DFT results

Ni5As (nickel arsenide) (Cmmm, No. 65) by DFT (PBEsol) -> density of states within about 0.2 eV of the Fermi level 1.347 states/eV per atom, spin polarisation near the Fermi level -8.60 %, shear modulus (Hill average) 73.87 GPa, Young's modulus (Hill average) 199.1 GPa, largest spin moment on one atom 0.053 μB, Poisson's ratio (Hill average) 0.347
In6NP4As (P3m1) by LC-ωPBE -> computed band gap 4.22 eV